formula  space group  system  theory  remark  calculated Eg [eV]  measured
AuAgCl6  No. 149  at 1.5 gigapascals  ωB97X  doubtful  5.41  -
Pd2S3  R-3m  -  rVV10  -  0.00  -
HfZr6In  No. 38  -  HSE06 hybrid DFT  -  0.00  -
LaCrCl2F4  I4/mmm  -1% biaxial strain in the (001) plane  DFT (PBEsol)  -  1.41  -
Fe2Ni9Pb  P4/mmm  on the lattice of Fe2Ni9Ge  optB88-vdW  -  0.00  -
Sc4SnSe3  No. 65  -2.25% (010) biaxial strain, out-of-plane dimension fixed  HSE06 hybrid DFT  -  0.00  -
SiBi4Te7  No. 164  at 2 gigapascals  r²SCAN+rVV10  -  0.54  -
Al2PAs  No. 31  -  HSE06 hybrid DFT  -  2.33  -
Ca2Ir4CdSi3  No. 115  -  DFT (PBEsol)  -  0.00  -
HfV2SiC4  No. 156  -  MN12-SX  -  0.00  -
α-Ti  P63/mmc  -  mBEEF  -  0.00  band gap 0 eV (a metal, no gap)
GaAlPAs  Pmm2  -  evGW0@r²SCAN  -  1.95  -
MgNi2Ga  No. 225  in the unit cell of MgPd2Ga  HSE06 hybrid DFT  -  0.00  -
CaTiGe2O7  C2  +1% biaxial strain in the (001) plane  DFT (PBEsol)  -  3.13  -
Pt5S8Se2  P-3m1  at 0.5 GPa  DFT-LDA  -  0.31  -
antiperovskite Sc3InN  -  at 1.5 gigapascals  r²SCAN-L  -  0.00  -
AgLi2IrH6  P-3m1  +1% biaxial strain in the (0001) plane  r2SCAN meta-GGA  -  2.32  -
HgMg4S5  No. 82  -  r2SCAN meta-GGA  -  2.89  -
MnFe3  No. 59  -  r2SCAN meta-GGA  -  0.00  -
ZrCuAl  Imma  +3% uniaxial strain along [010]  DFT (PBEsol)  -  0.00  -
Sc6ZrSnO2  Cm  -  HSE06 hybrid DFT  -  0.00  -
Sn2GeTeSe3  No. 1  P1 atomic arrangement with 42% mixed pairs  DFT-LDA  -  0.00  -
Zr3N4  No. 166  -  r2SCAN meta-GGA  -  1.37  Zr3N4 (cubic Th3P4 type, I-43d): band gap 1.6 eV (direct; spectroscopy combined with theory, soft X-ray spectroscopy)
LaPd2Al2  No. 129  +1.5% (001) biaxial strain, out-of-plane dimension fixed  HSE06 hybrid DFT  -  0.00  -
ZrNbGa4  No. 191  -  r²SCAN+SOC  -  0.00  -
Pd4CoIr7  No. 5  -  HSE06 hybrid DFT  -  0.00  -
As2S3  P-1  -  HSE06+D3  -  2.80  As2S3 (monoclinic, P21/c): band gap 2.5 eV
FeCo2Ni9  No. 123  at 8 gigapascals  HSE06 hybrid DFT  -  0.00  -
Al2SiSe  No. 166  -  r2SCAN meta-GGA  -  0.00  -
Mg2CdS2Te  Cmc21  +4.5% biaxial strain in the (001) plane, other dimensions held  HSE06 hybrid DFT  -  2.64  -
La2YMn4Sn4  No. 71  -  PBEsol+SOC  not the ground state  0.00  -
zinc-blende CdS  No. 216  +3% [110] uniaxial strain  mBJ  -  2.51  unstrained CdS (zincblende, F-43m): band gap 2.4 eV (300 K, direct)